LAK on r2SCAN geometries predicts that a Zn atom (bonded to 4 O; 3.81 Å from the defect) at an O vacancy (charge 0; the missing O was bonded to 1 In and 2 Ga; nearest metals Ga at 1.5 Å, Ga at 1.8 Å, In at 2.9 Å, In at 2.9 Å and Zn at 3.2 Å) in amorphous phase of In-Ga-Zn-O with 1:2:1 cation stoichiometry (remark: such values missed their lab check; a learned potential made the glass) has a ⁶⁷Zn quadrupolar coupling constant C_Q of -15.8 MHz.

HSE06 on r2SCAN geometries gives a Ga atom (bonded to 4 O at 1.83 to 1.95 Å) (the 3rd highest in coupling of 3 such) in amorphous phase of In-Ga-Zn-O with 1:4:1 cation stoichiometry (pristine, quenched model 7) (remark: such values missed their lab check; a learned potential made the glass; the sign means little, as η is near 1) a ⁷¹Ga QCC (C_Q) of 16.7 MHz.